DFT results

Crystal & Symmetry & System & Theory & Volume [Å³/atom] \\
\hline
monoclinic Al₄NPSb₂ & Pm & - & PBEsol & 20.9 \\
HfZn2Ge & P4/mmm & - & PET-MAD-S 1.6 (machine-learned potential) & 16.0 \\
monoclinic ZrWS₄ & P2/m & - & optB88-vdW & 19.9 \\
tetragonal AgTl₂AsS₂ & I4̄m2 & at 1 GPa & MACE-MPA-0 (machine-learned potential) & 27.5 \\